Computed values

Calculations on a (2$\bar{1}$$\bar{1}$6) slab of manganese chromium vanadium telluride (MnCr$_{2}$VTe$_{6}$) [R$\bar{3}$, #148] with DFT-r2SCAN yield a WF of 5.09 eV.
Calculations on a (02$\bar{2}$1) slab of MoFe$_{2}$Ru$_{3}$ intermetallic [R$\bar{3}$m, #166] with DFT-r2SCAN yield a WF of 4.65 eV.
Calculations on a (3 1 0) slab of manganese silicide (Mn$_{3}$Si) [Pm$\bar{3}$n, #223] with DFT-r2SCAN yield a WF of 4.05 eV.
Calculations on a (2 1 0) slab of MoMnFe intermetallic [P4$_{1}$22, #91] with DFT-r2SCAN yield a WF of 4.11 eV.
With DFT-r2SCAN, we obtain for a (02$\bar{2}$1) slab of Hf$_{2}$Mn$_{3}$Al intermetallic [R$\bar{3}$m, #166] a WF of 4.21 eV.
Calculations on a (1 1 1) slab of iron cobalt aluminum silicide (Fe$_{2}$Co$_{4}$AlSi) [P4/mmm, #123] with DFT-r2SCAN yield a WF of 4.41 eV.
Calculations on the (01-12) surface of Cr2Mn3H5 [P-3m1] with DFT-r2SCAN yield a WF of 4.42 eV.
With r2SCAN+rVV10, we obtain for a (1 1 0) slab of sodium mercury germanide (Na$_{2}$HgGe) [Cmcm, #63] a WF of 2.88 eV.
With DFT-r2SCAN, we obtain for the (120) surface of Ti7Mn8Sn5 [I4/m] a WF of 4.20 eV.
Calculations on a (20$\bar{2}$1) slab of YFe$_{3}$Co$_{2}$ intermetallic [P6/mmm, #191] with DFT-r2SCAN yield a WF of 3.86 eV.
With DFT-r2SCAN, we obtain for a (3 1 0) slab of calcium cobalt oxide (CaCo$_{3}$O$_{6}$) [Cmcm, #63] a WF of 5.91 eV.
With DFT-r2SCAN, we obtain for a (11$\bar{2}$2) slab of yttrium iron silicide (YFe$_{3}$Si$_{2}$) [P6/mmm, #191] a WF of 3.91 eV.
With DFT-PBEsol, we obtain for a (1 1 1) slab of platinum aluminum silicide (Pt$_{2}$Al$_{3}$Si) [Pn$\bar{3}$m, #224] a WF of 4.48 eV.
Calculations on the (101) surface of Sc2NiCu [P21/m] (no spin) with DFT-r2SCAN yield a WF of 2.99 eV.
With DFT-r2SCAN, we obtain for a (0 0 1) slab of scandium rhodium carbide (Sc$_{3}$RhC$_{4}$) [Immm, #71] a WF of 1.95 eV.
Calculations on the (331) surface of TmFeRh2 [Fm-3m] with DFT-r2SCAN yield a WF of 3.66 eV.